Computed values

HSE06 run on hexagonal gallium mononitride, magnesium–manganese complex (Mg(Ga)–Mn(Ga)), charge 0, spin 3/2, about Cs symmetry, nucleus: N with 1 Mn at 1.81 Å, 2 Ga at 1.97 to 1.98 Å and 1 Mg at 2.12 Å, 1.81 Å from the atom with the most spin finished: ¹⁴N principal hyperfine coupling constant (smallest in magnitude) = -0.80 MHz, principal component of A(¹⁴N) with the second-largest magnitude = -2.89 MHz, principal ¹⁴N hyperfine coupling constant of largest magnitude = -8.62 MHz, core spin-polarisation contribution to the ¹⁴N Fermi contact term = 2.12 MHz